Simulation summary

Formula	Symmetry	Theory	Energy difference ΔE relative to the diamond-type (A4) structure [meV per atom]
hexagonal diamond Si	P63/mmc	SCAN	14.11